Ti₃PbO₇ (100) surface in P2₁/m by r²SCAN (remark: about 0.7 eV more on a face of like energy) → semilocal electron affinity 3.20 eV, semilocal ionisation energy 5.56 eV